DFT-HSE06 predicts that a vacant O site (Va_{O}) in tetragonal lanthanum vanadate (remark: further charges may be stable) has a transition level above valence band (+1/0) of 3.61 eV and a transition level below conduction band (+1/0) of 0.97 eV.

DFT-HSE06 gives an O interstitial (O_{i}) in 3R-silver indium oxide a transition level above valence band (+1/0) of 0.38 eV, a transition level below conduction band (+1/0) of 1.24 eV, a transition level above valence band (0/-1) of 1.57 eV and a transition level below conduction band (0/-1) of 0.05 eV.

DFT-r2SCAN gives the (101) facet of YRu4Sn6 (I-42m) (outermost layer half a plane of YSn, subsurface Sn) an outer atoms move out from slab middle (Sn) of -0.07 Å and an outer atoms move out from slab middle (Y) of -0.53 Å.

DFT-r2SCAN gives the (100) facet of La6Ti3O5Se9 (C2/m) (outermost layer half a plane of Se, subsurface Se and La and, on the other side, outermost layer half a plane of Se, subsurface LaSe2) a mean surface energy of 0.69 J/m² and a mean tensile surface stress averaged over directions of 0.3 N/m.

r2SCAN+rVV10 gives the (110) surface of Ag2In2TeSe3 (C2) (ending in Te over In and, on the other side, ending in Ag over Se) a mean surface energy of 0.44 J/m² and a mean tensile surface stress averaged over directions of 0.3 N/m.

DFT-HSE06 predicts that the (110) facet of MgGa2SnN4 (I-42m) (outermost layer Ga2N2, subsurface MgSnN2, from the bulk band edges) has an electron affinity of 4.45 eV.

DFT-HSE06 gives the (101) facet of AgCuCdSiTe4 (I-4) (outermost layer half a plane of Cd, subsurface Te, from the bulk band edges) an electron affinity of 4.19 eV.

Experimentally, BN (cubic, F-43m) has a defect level above the valence band of 0.23 eV (for Be, acceptor, activation energy). PBE0 gives Be on B's site in h-BN (P63/mmc) a transition level above valence band (0/-1) of 1.04 eV.

DFT-r2SCAN gives a dilute Sb impurity in Ru2B3 (P6_3/mmc) (remark: it replaces B; with a chemical potential of -0.36 eV for the replaced atom) a heat of solution from its element of 5.39 eV.

DFT-HSE06 gives a K interstitial (K_{i}) in K2AuP (Cmcm) a transition level above valence band (+1/0) of 1.46 eV and a transition level below conduction band (+1/0) of 0.04 eV.

r2SCAN with HSE06 band edges gives F on O's site in YScO2(O2) (Cm) (site 2a at 0.59 0 0.76, in equilibrium with the phases into which the crystal would decompose) a formation energy with Fermi level at valence band top (charge +1) of -0.46 eV, a formation energy with Fermi level at valence band top (charge 0) of 1.37 eV and a formation energy with Fermi level at valence band top (charge -1) of 3.35 eV.

DFT-HSE06 gives the (210) facet of ordered AlSb0.25As0.75 (P-43m) (outermost layer half a plane of SbAs, subsurface Al, from the bulk band edges) an ionization energy of 5.84 eV.